When a Sb-for-Se substitution (next to 3 Zr) in trigonal PtZrS2Se2 (space group P-3m1) (1 out of 16) is calculated with PBE+D3(BJ), the unit-cell edge length a is 3.658 Å, the c lattice constant is 21.71 Å, the mean distance between the dopant and its 3 nearest neighbours is 2.920 Å and the ΔV_atom/V_atom is -0.122 %. When a Si-for-Ga substitution (site 2 of 3) in monoclinic GaInN2 (space group Cm) (1 out of 9) is calculated with r2SCAN, the unit-cell edge length a is 12.48 Å, the cell parameter along the b axis is 3.336 Å, the c lattice constant is 7.929 Å, the mean distance between the dopant and its 4 nearest neighbours is 1.803 Å and the ΔV_atom/V_atom is -0.476 %. We ran PBE+D3(BJ) on a N-for-S substitution (site 3 of 3) in trigonal W2S3Se (space group P3m1) (1 out of 12) and found that its unit-cell edge length a is 3.174 Å, its c lattice constant is 12.20 Å, its mean distance between the dopant and its 3 nearest neighbours is 2.017 Å and its ΔV_atom/V_atom is -1.402 %. We ran r2SCAN on a Ge-for-P substitution in hexagonal Sc2Ca2CP2 (space group P-6m2) (25% Ge-doped) and found that its unit-cell edge length a is 3.922 Å, its c lattice constant is 11.86 Å, its mean distance between the dopant and its 7 nearest neighbours is 3.002 Å and its ΔV_atom/V_atom is 1.607 %. We ran PBEsol on Cl substituting for O (site 3 of 6) in MgZn5O6 (space group P3m1) (1 in 18) and found that its unit-cell edge length a is 3.275 Å, its c lattice constant is 15.84 Å, its mean distance between the dopant and its 4 nearest neighbours is 2.418 Å and its ΔV_atom/V_atom is 3.965 %. When Ge substituting for Ga in zinc-blende GaP (space group F-43m) (1 in 16) is calculated with PBE, the unit-cell edge length a is 5.522 Å, the mean distance between the dopant and its 4 nearest neighbours is 2.436 Å and the ΔV_atom/V_atom is 0.964 %. When SnSi4C5 (space group R3m) is calculated with PBE, the unit-cell edge length a is 3.196 Å and the c lattice constant is 39.48 Å. We ran PBE on tetragonal InSc4N5 (space group I4/m) and found that its unit-cell edge length a is 7.215 Å, its c lattice constant is 4.549 Å, its density is 5.114 g/cm3, its nearest-neighbor distance averaged over all atoms is 2.215 Å and its min. internuclear distance is 2.200 Å. We ran PBEsol on a Ga-for-Al substitution (site 3 of 5) in hexagonal Al4Ag (space group P-6m2) (1 out of 32) and found that its unit-cell edge length a is 2.882 Å, its c lattice constant is 22.74 Å, its mean distance between the dopant and its 12 nearest neighbours is 2.863 Å and its ΔV_atom/V_atom is 0.150 %. When rhombohedral In3ScO6 (space group R3) is calculated with PBEsol, the unit-cell edge length a is 5.457 Å, the c lattice constant is 14.49 Å, the density is 6.473 g/cm3, the nearest-neighbor distance averaged over all atoms is 2.101 Å and the average bond length from In to its 6 closest atoms is 2.195 Å. When a Sr-for-Na substitution in rhombohedral ScNaO2 (space group R-3m) (+4.5% (0001) epitaxial strain, dopant fraction 1/7) is calculated with PBEsol, the unit-cell edge length a is 3.292 Å, the c lattice constant is 16.12 Å, the mean distance between the dopant and its 6 nearest neighbours is 2.487 Å and the ΔV_atom/V_atom is 1.435 %. We ran PBEsol on a Cd-for-In substitution (site 1 of 2) in trigonal GaIn2P3 (space group P3m1) (+0.5% (0001) biaxial strain ({111} of the parent cubic lattice), 1 out of 8 replaced) and found that its unit-cell edge length a is 4.073 Å, its c lattice constant is 9.934 Å, its mean distance between the dopant and its 4 nearest neighbours is 2.520 Å and its ΔV_atom/V_atom is 0.195 %. When tetragonal NiMg2 (space group I4/mcm) is calculated with LDA, the unit-cell edge length a is 6.093 Å, the c lattice constant is 5.201 Å, the density is 3.692 g/cm3, the nearest-neighbor distance averaged over all atoms is 2.594 Å and the min. internuclear distance is 2.594 Å. In experiments on NiMg2 (NiMg2 type, P6222), the density is 3.46 g/cm³. We ran r2SCAN on Ga substituting for Si (site 4 of 13) in Ge3Si13 (space group P1) (1 in 26) and found that its unit-cell edge length a is 3.870 Å, its cell parameter along the b axis is 6.723 Å, its c lattice constant is 12.89 Å, its mean distance between the dopant and its 4 nearest neighbours is 2.406 Å and its ΔV_atom/V_atom is 0.459 %. When a Mn-for-Zn substitution in rhombohedral ZnCdTe2 (space group R3m) (25% Mn-doped) is calculated with PBE, the unit-cell edge length a is 4.537 Å, the c lattice constant is 22.28 Å, the mean distance between the dopant and its 4 nearest neighbours is 2.748 Å and the ΔV_atom/V_atom is 0.665 %. We ran PBEsol on tetragonal Au4V (space group I4/m) and found that its unit-cell edge length a is 6.435 Å, its c lattice constant is 3.996 Å, its density is 16.83 g/cm3, its nearest-neighbor distance averaged over all atoms is 2.813 Å and its min. internuclear distance is 2.808 Å. In the lab, it shows a = 6.4, c = 3.98 Å (Ni4Mo type). We ran r2SCAN on Cd substituting for Al in delafossite CuAlO2 (space group R-3m) (1 in 7) and found that its unit-cell edge length a is 2.926 Å, its c lattice constant is 16.96 Å, its mean distance between the dopant and its 6 nearest neighbours is 2.214 Å and its ΔV_atom/V_atom is 5.839 %. When Al2O3 (space group R3m) is calculated with PBE, the unit-cell edge length a is 3.040 Å, the c lattice constant is 17.53 Å, the density is 3.620 g/cm3, the nearest-neighbor distance averaged over all atoms is 1.886 Å and the min. internuclear distance is 1.756 Å. In the lab, Al2O3 (phase not stated) shows a density of 3.97 g/cm³ (298 K, fiber). When trigonal Zn3Hg3Se3Te2S (space group P31m) is calculated with r2SCAN, the unit-cell edge length a is 7.340 Å and the c lattice constant is 7.005 Å. We ran PBEsol on a Pb-for-Ti substitution (site 1 of 2) in monoclinic Ti3ZrN4 (space group C2/m) (16.7% Pb-doped) and found that its unit-cell edge length a is 10.22 Å, its cell parameter along the b axis is 3.163 Å, its c lattice constant is 5.501 Å, its mean distance between the dopant and its 6 nearest neighbours is 2.398 Å and its ΔV_atom/V_atom is 9.880 %. When a Sn-for-Sb substitution in trigonal Ga3PAsSb (space group P3m1) (1 out of 4) is calculated with PBE, the unit-cell edge length a is 4.095 Å, the c lattice constant is 10.22 Å, the mean distance between the dopant and its 4 nearest neighbours is 2.615 Å and the ΔV_atom/V_atom is -0.274 %. When a S-for-N substitution in tetragonal ZrTaCN (space group P4/mmm) (1 out of 8) is calculated with PBEsol, the unit-cell edge length a is 3.205 Å, the c lattice constant is 4.565 Å, the mean distance between the dopant and its 6 nearest neighbours is 2.439 Å and the ΔV_atom/V_atom is 2.930 %. When orthorhombic SnCrO4 (space group Cmmm) is calculated with PBEsol, the unit-cell edge length a is 6.503 Å, the cell parameter along the b axis is 6.537 Å, the c lattice constant is 3.054 Å, the density is 6.004 g/cm3, the nearest-neighbor distance averaged over all atoms is 1.934 Å and the min. internuclear distance is 1.905 Å. When a Co-for-Cu substitution (site 1 of 3) in monoclinic Cu2TiZr (space group Cm) (1 out of 12) is calculated with PBEsol, the unit-cell edge length a is 6.200 Å, the cell parameter along the b axis is 8.160 Å, the c lattice constant is 4.950 Å, the mean distance between the dopant and its 10 nearest neighbours is 2.631 Å and the ΔV_atom/V_atom is -0.471 %.